Formula	Space group	System	Functional	Result
Mg4PdBi	C2/c	Va(Mg)^{0} defect (4-fold site), 24-atom cell	optB88-vdW	N(E) within ~0.4 eV of E_F 0.335 states/eV per atom
Hf2Ta5C7	R-3m	-	r2SCAN+rVV10	N(E) within ~0.4 eV of E_F 0.267 states/eV per atom
Hf4NbS10	C2/m	-	r2SCAN+D3(BJ)	N(E) within ~0.4 eV of E_F 0.266 states/eV per atom
CuSO4	P-42c	Cl substituting for O, 1 in 16	r2SCAN meta-GGA	N(E) within ~0.4 eV of E_F 0.149 states/eV per atom; spin polarisation near the Fermi level -97.69 %; total magnetic moment per cell 3 μ_B; largest local magnetic moment (spin contribution) 0.601 μ_B
Cu9GaAl2	P4/mmm	Cd(Al) defect, 1 in 8	r2SCAN meta-GGA	N(E) within ~0.4 eV of E_F 0.277 states/eV per atom
CaZrIr4Si4	P4/mmm	Ru(Ir) defect, 1 in 12	r2SCAN meta-GGA	N(E) within ~0.4 eV of E_F 0.304 states/eV per atom
Rh5Sn3	Cmmm	Ga substituting for Sn (8-fold site), 1 in 12	r2SCAN+SOC	N(E) within ~0.4 eV of E_F 0.544 states/eV per atom
La5In2As	I4/mcm	Sb(As) defect, 1 in 4	optPBE-vdW	N(E) within ~0.4 eV of E_F 1.063 states/eV per atom